formula  space group  case  method  result
Cu6BeSe2  No. 115  spin-orbit: if heavy  r²SCAN  phonon-limited resistivity at 300 K along the best direction in r2SCAN, with any correction for spin-orbit coupling 18.74 μΩ cm; ratio of the highest to the lowest resistivity by direction in r2SCAN, with any correction for spin-orbit coupling 9.54; phonon-limited resistivity at 77 K by Ziman's formula in r2SCAN, with any correction for spin-orbit coupling 4.51 μΩ cm; rise of the phonon-limited resistivity with temperature at 300 K in r2SCAN, with any correction for spin-orbit coupling 0.362 % per K; Drude lifetime of the electrons at 300 K in r2SCAN, with any correction for spin-orbit coupling 25.7 fs; plasma energy in r2SCAN, with any correction for spin-orbit coupling 2.67 eV
Sc5Ga2Al13  No. 83  -  r²SCAN  shear modulus 78 GPa; Young's modulus 183 GPa